With r2SCAN, we obtain for the carbon–magnesium complex (C_{i}–Mg_{Si}) in 4H-silicon carbide (space group P63mc, no. 186) (4H host, complex of charge -2 spanning the Si site (4 C atoms 1.88–1.89 Å away) and the C site (4 Si atoms 1.88–1.90 Å away)) (remark: such values missed their lab check; the frozen core may make Si's shifts 10 to 20% too large) a Si 2p XPS binding energy shift from the pristine host (initial-state approximation, one atom 2.4 Å away from the defect center) of -1.02 eV, a Si 2p XPS binding energy shift from the pristine host (initial-state approximation, one atom 2.5 Å away from the defect center) of -1.14 eV, a Si 2p XPS binding energy shift from the pristine host (initial-state approximation, one atom 2.9 Å away from the defect center) of -1.11 eV, a Si 2p XPS binding energy shift from the pristine host (initial-state approximation, one atom 3.6 Å away from the defect center) of -0.62 eV, a Si 2p XPS binding energy shift from the pristine host (initial-state approximation, one atom 3.7 Å away from the defect center) of -0.93 eV and a silicon 2p initial-state core-level shift (CLS) in binding energy with respect to the pristine crystal, for the one atom with the lower value among 2 inequivalent types 3.9 Å from the center of the defect of -0.89 eV.